At the r2SCAN level, oxygen vacancy with incorporated hydrogen near the interface between amorphous HfO$_{2}$ and the amorphous InGaZn$_{4}$O$_{7}$ beneath it (a-InGaZn$_{4}$O$_{7}$ side of interface 1, d = 0.6 Å) (remark: one site in one model; a nearby site is lower; a lower state of another sort isn't counted; includes a wider rearrangement of the stack; a lower structure may be missing; the passivant doesn't stay bonded at the defect; its depth differs with its charge; not checked against measurements) shows an E$_{bind}$ (> 0 if bound) relative to interstitial H 5.8 Å into amorphous InGaZn$_{4}$O$_{7}$, E$_{F}$ at VBM (a-InGaZn$_{4}$O$_{7}$) of 1.49 eV and a H binding energy relative to interstitial H 5.8 Å into a-InGaZn$_{4}$O$_{7}$, positive if bound, E$_{F}$ at the CBM of a-InGaZn$_{4}$O$_{7}$ of 1.49 eV.